DFT results

Q: What does DFT-r2SCAN give for Y3Cu4Sn4 (Immm, No. 71)?
A: The formation energy is -0.6 eV/atom.

Task: estimate the r2SCAN+rVV10 result for FePdTe4 (P2/m, No. 10).
Answer: formation energy -0.2 eV/atom

Q: What does DFT-r2SCAN give for MgIn2Al (I-4m2, No. 119)?
A: The formation energy is 0.0 eV/atom.

Task: estimate the DFT-r2SCAN result for LaMgCu2Al (I-4m2, No. 119).
Answer: formation energy -0.2 eV/atom